First-principles data

compound & space group & case & method & volume [Å³ per atom] \\
\hline
ZrRuP & Pnma & ε_[001] = -0.5%, uniaxial & PBEsol & 14.9 \\